Crystal & Symmetry & Theory & Remark & Formation energy per atom [eV/atom] \\
\hline
Li$_2$MgH$_4$ & I4/mmm & r2SCAN+D4 & - & -0.29 \\
K4TeSe & P4/mmm & vdW-DF3-opt2 & - & -1.10 \\
RbZnP & P6$_3$/mmc & PBEsol & - & -0.42 \\
In$_2$AlGaSe$_4$ & I-42m & LDA & - & -0.59 \\
Al$_6$As$_5$Sb & P3m1 & LAK & doubtful: it includes the strain energy of another functional's geometry & -0.48 \\
CdY2O4 & Cmcm & vdW-DF-cx & - & -3.07 \\
FrScTe$_2$ & P6$_3$/mmc & MS1 & doubtful: it includes the strain energy of another functional's geometry & -1.30 \\
BaYZn$_4$ & Immm & PBEsol & - & -0.21 \\
PdInSb & P4/nmm & rSCAN & - & -0.35 \\
Eu$_3$Sn$_2$Se$_2$Te$_3$ & R3m & MACE-MPA-0 (machine-learned potential) & - & -1.24 \\
ZnSc$_2$Au & Fm-3m & r2SCAN-L & - & -0.57 \\
YPdCd$_4$ & F-43m & r2SCAN-L & - & -0.17 \\
MgLa$_2$HfO$_6$ & R-3 & LAK & doubtful: it includes the strain energy of another functional's geometry & -3.73 \\
MgSnO$_3$ & R32 & HSE06 & - & -2.16 \\
AgCoP & P4/nmm & r2SCAN & - & -0.16 \\
MgScV$_2$N & P4/mmm & r2SCAN & - & -0.53 \\
pyrite-type GeN2 & Pa-3 & LDA & - & -0.16 \\
RhIn$_2$ & Cmc2$_1$ & r2SCAN & - & -0.37 \\
Ag$_4$SrPbO$_4$ & C2 & r2SCAN & - & -0.96 \\
Ca2Mg3La & P4/mmm & r2SCAN & - & -0.09 \\
NbPt$_2$ & Immm & r2SCAN & - & -0.77 \\
La2GeCN4F2 & C2/m & SCAN & doubtful: it includes the strain energy of another functional's geometry & -1.61 \\
AgAlS$_2$ & P3m1 & MACE-MPA-0+D3(BJ) (machine-learned potential) & - & -0.79 \\
Rb$_2$Au$_6$SiGe & R3m & PET-OMat-S (machine-learned potential) & - & -0.25 \\
ordered PbS$_{0.2}$Te$_{0.8}$ & R3m & r2SCAN & - & -0.35 \\
MgIn$_3$O & Pm-3m & r2SCAN & - & -0.23 \\
ScAlTa$_2$O$_8$ & P2/m & LDA & doubtful: it includes the strain energy of another functional's geometry & -3.38 \\
Zr$_3$SeS & Cmcm & r2SCAN & - & -1.31 \\
TiInSi & Cmcm & r2SCAN+SOC & - & -0.28 \\
SrOsRuO$_6$ & P312 & LAK & doubtful: it includes the strain energy of another functional's geometry & -1.70 \\
CsPdBr$_3$ & C2/m & r2SCAN+D3(BJ)-ATM & - & -1.23 \\
Lu$_2$PdZnO$_6$ & R-3 & r2SCAN & - & -2.33 \\